- tetragonal IrTaTi4 (space group No. 123): DFT (r2SCAN) rigidity modulus 61 GPa, modulus of elasticity 161 GPa
- orthorhombic FeGe3Mn2 (space group No. 65): DFT (r2SCAN) rigidity modulus 84 GPa, modulus of elasticity 206 GPa